Computed values

Task: estimate the scalar-relativistic r²SCAN result for the C–Kr pair (neutral atoms, isolated) (most stable electronic state found).
Answer: highest occupied orbital eigenvalue εH at 1.5 Å -4.80 eV, highest occupied orbital eigenvalue εH at 1.6 Å -4.90 eV, highest occupied orbital eigenvalue εH at 1.8 Å -5.13 eV, highest occupied orbital eigenvalue εH at 2 Å -5.38 eV, highest occupied orbital eigenvalue εH at 2.2 Å -5.63 eV and highest occupied orbital eigenvalue εH at 2.4 Å -5.85 eV

Q: What does scalar-relativistic r²SCAN give for the Ne–Pb pair (neutral atoms, isolated) (most stable electronic state found)?
A: The highest occupied orbital eigenvalue εH at 2 Å is -3.94 eV, the highest occupied orbital eigenvalue εH at 2.2 Å is -4.01 eV, the highest occupied orbital eigenvalue εH at 2.4 Å is -4.07 eV, the highest occupied orbital eigenvalue εH at 2.6 Å is -4.11 eV and the highest occupied orbital eigenvalue εH at 2.8 Å is -4.15 eV.

Task: estimate the scalar-relativistic r²SCAN result for an isolated pair of neutral Se and Ag atoms (lowest electronic state found).
Answer: highest occupied orbital eigenvalue εH at 0.3 Å -3.61 eV, highest occupied orbital eigenvalue εH at 0.35 Å -2.28 eV, highest occupied orbital eigenvalue εH at 0.4 Å -4.06 eV, highest occupied orbital eigenvalue εH at 0.45 Å -2.08 eV, highest occupied orbital eigenvalue εH at 0.5 Å -2.27 eV and highest occupied orbital eigenvalue εH at 0.6 Å -2.31 eV

Task: estimate the scalar-relativistic r²SCAN result for the Mg–Ge pair (neutral atoms, isolated) (most stable electronic state found).
Answer: highest occupied orbital eigenvalue εH at 0.2 Å -4.15 eV, highest occupied orbital eigenvalue εH at 0.25 Å -3.96 eV, highest occupied orbital eigenvalue εH at 0.3 Å -4.19 eV, highest occupied orbital eigenvalue εH at 0.35 Å -4.86 eV, highest occupied orbital eigenvalue εH at 0.4 Å -6.46 eV and highest occupied orbital eigenvalue εH at 0.45 Å -6.43 eV

Task: estimate the scalar-relativistic r²SCAN result for the P–Sb pair (neutral atoms, isolated) (most stable electronic state found) (remark: the basis may hold a barely bound electron too tightly).
Answer: highest occupied orbital eigenvalue εH at 0.4 Å -0.47 eV

Task: estimate the scalar-relativistic r²SCAN result for the Te–Xe pair (neutral atoms, isolated) (most stable electronic state found).
Answer: highest occupied orbital eigenvalue εH at 1.4 Å -4.41 eV, highest occupied orbital eigenvalue εH at 1.5 Å -4.49 eV, highest occupied orbital eigenvalue εH at 1.6 Å -4.57 eV, highest occupied orbital eigenvalue εH at 1.8 Å -4.72 eV, highest occupied orbital eigenvalue εH at 2 Å -4.85 eV and highest occupied orbital eigenvalue εH at 2.2 Å -4.95 eV

Q: What does scalar-relativistic r²SCAN give for the Sc–Pd pair (neutral atoms, isolated) (most stable electronic state found)?
A: The highest occupied orbital eigenvalue εH at 0.6 Å is -2.87 eV, the highest occupied orbital eigenvalue εH at 0.7 Å is -2.74 eV, the highest occupied orbital eigenvalue εH at 0.8 Å is -2.76 eV, the highest occupied orbital eigenvalue εH at 0.9 Å is -2.89 eV, the highest occupied orbital eigenvalue εH at 1 Å is -3.00 eV and the highest occupied orbital eigenvalue εH at 1.1 Å is -3.05 eV.

Task: estimate the scalar-relativistic r²SCAN result for an isolated pair of neutral Lu and W atoms (lowest electronic state found).
Answer: highest occupied orbital eigenvalue εH at 0.4 Å -2.62 eV, highest occupied orbital eigenvalue εH at 0.45 Å -3.49 eV, highest occupied orbital eigenvalue εH at 0.5 Å -1.97 eV, highest occupied orbital eigenvalue εH at 0.6 Å -5.18 eV, highest occupied orbital eigenvalue εH at 0.7 Å -5.55 eV and highest occupied orbital eigenvalue εH at 0.8 Å -5.62 eV